Calculated properties

Formula	Symmetry	Case	Theory	Site-averaged tellurium 3d5/2 XPS binding energy calculated with a core hole [eV]	ΔE_B of Te 3d5/2 (max − min over sites) [eV]
rhombohedral Tl2In2Te3	R-3m, no. 166	element: Te	r²SCAN, with a core hole	572.77	1.55